Computed values

Q: What does LDA give for CuAu-I Ga0.5Al0.5As?
A: The volume is 22.3 Å³ per atom.

Task: estimate the PBE+U result for tetragonal La4NiCo2O10 (I4/mmm).
Answer: volume 12.2 Å³ per atom